Computed values

a-Si4O5N2, reaction Si-O + NH3 → Si-NH2 + H-O of one molecule with one Si-O bond, one representative site, d(Si–O) = 1.61 Å, ∠Si–O–Si = 149°, attacked Si bound to 3 O + 1 N, leaving O to 2 Si | r²SCAN on r²SCAN+rVV10 geometries (remark: the same calculation in r2SCAN+rVV10 missed its lab check on reaction energies; a learned potential made the glass; other bonds change too) | reaction energy ΔE referenced to the isolated molecule and the bare glass, negative if favorable: 1.89 eV
gaseous NbF2Cl2, name: dichlorodifluoroniobium | r²SCAN-D4//ωB97X-D3(BJ) (remark: not checked against measurements; a ground state's spin is unsure) | electron affinity (adiabatic): 1.74 eV | first VDE of the corresponding monoanion: 2.32 eV